Computed values

crystal  space group  method  bulk modulus B_0 [GPa]
trigonal Hg₂CdSTe₂  P3m1  PET-MAD-S 1.6 (machine-learned potential)  43